Calculated properties

[LAK on r2SCAN geometries] InGaZnO₄ (amorphous), O atom (neighbours Ga at 1.83 Å (which has 4 O), Zn at 1.97 Å (5 O), Ga at 2.00 Å (4 O); 2.43 Å from the defect) at interstitial H (charge -1; as H on metal; nearest metals Ga at 1.6 Å, Ga at 2.6 Å, In at 2.7 Å, Zn at 2.9 Å and Ga at 3.0 Å) (remark: such values missed their lab check; a learned potential made the glass; usually not the lowest form at this charge): ¹⁷O quadrupole coupling constant (C_Q) = 4.72 MHz, η (EFG) = 0.62